Calculated properties

| formula | symmetry | method | result |
|---|---|---|---|
| Bi$_{2}$HfS$_{5}$ | Cmcm, No. 63 | r2SCAN with spin–orbit coupling | valence spin splitting 0.00 meV; valence spin splitting coefficient α 0.00 eV Å; conduction spin splitting 0.00 meV; conduction spin splitting coefficient α 0.00 eV Å |
| TiSnO$_{4}$ | Cm, No. 8 | r2SCAN with spin–orbit coupling | valence spin splitting 0.00 meV; conduction spin splitting 0.00 meV |
| C36H30Cl4O2P2Ti | P-1 | r2SCAN with spin–orbit coupling | valence spin splitting 0.00 meV; valence spin splitting coefficient α 0.00 eV Å; conduction spin splitting 0.00 meV; conduction spin splitting coefficient α 0.00 eV Å |
| Rb$_{3}$K$_{2}$TlBr$_{6}$ | C2/m, No. 12 | r2SCAN with spin–orbit coupling | valence spin splitting 0.00 meV; valence spin splitting coefficient α 0.00 eV Å; conduction spin splitting 0.00 meV; conduction spin splitting coefficient α 0.00 eV Å |
| CuAlHfS$_{4}$ | Imma, No. 74 | r2SCAN with spin–orbit coupling | valence spin splitting 0.00 meV; valence spin splitting coefficient α 0.00 eV Å; conduction spin splitting 0.00 meV; conduction spin splitting coefficient α 0.00 eV Å |
| BaSr$_{2}$(BO$_{3}$)$_{2}$ | C2/m, No. 12 | r2SCAN with spin–orbit coupling | valence spin splitting 0.00 meV; valence spin splitting coefficient α 0.00 eV Å; conduction spin splitting 0.00 meV; conduction spin splitting coefficient α 0.00 eV Å |
| Ruddlesden–Popper Cs$_{3}$Cd$_{2}$Cl$_{7}$ | - | r2SCAN with spin–orbit coupling | valence spin splitting 0.00 meV; valence spin splitting coefficient α 0.00 eV Å; conduction spin splitting 0.00 meV; conduction spin splitting coefficient α 0.00 eV Å |
| stannic selenite | P2$_{1}$/c, No. 14 | r2SCAN with spin–orbit coupling | valence spin splitting 0.00 meV; valence spin splitting coefficient α 0.00 eV Å; conduction spin splitting 0.00 meV; conduction spin splitting coefficient α 0.00 eV Å |
| Sr$_{4}$OI$_{6}$ | P6$_{3}$mc, No. 186 | r2SCAN with spin–orbit coupling | valence spin splitting 0.00 meV; conduction spin splitting 0.00 meV |
| MgAu$_{2}$O$_{4}$ | I4$_{1}$/a, No. 88 | r2SCAN with spin–orbit coupling | valence spin splitting 0.00 meV; valence spin splitting coefficient α 0.00 eV Å; conduction spin splitting 0.00 meV; conduction spin splitting coefficient α 0.00 eV Å |
| BaAgP | I4$_{1}$md, No. 109 | r2SCAN with spin–orbit coupling | valence spin splitting 5 meV; conduction spin splitting 0.00 meV; conduction spin splitting coefficient α 0.10 eV Å |
| glaserite-type tripotassium sodium diselenate | - | r2SCAN with spin–orbit coupling | valence spin splitting 0.00 meV; valence spin splitting coefficient α 0.00 eV Å; conduction spin splitting 0.00 meV; conduction spin splitting coefficient α 0.00 eV Å |